Simulation summary

monoclinic ordered Sc<sub>0.6</sub>In<sub>0.4</sub>N [C2/m, #12], +1% uniaxial strain parallel to [001] | DFT (PBEsol) | maximum distance from Sc to its first-shell neighbors 2.300 Å | avg. transverse strain ε<sub>T</sub> -0.198 %
orthorhombic ScGe [Cmcm, #63], +1% equibiaxial strain in (100) | DFT (PBEsol) | maximum distance from Sc to its first-shell neighbors 3.022 Å | ε<sub>⊥</sub> (normal to the (100) plane) -0.716 %